First-principles data

Task: estimate the r²SCAN result for Si (P63/mmc).
Answer: lowest optical phonon at the zone centre (negative if imaginary) -92.78 cm⁻¹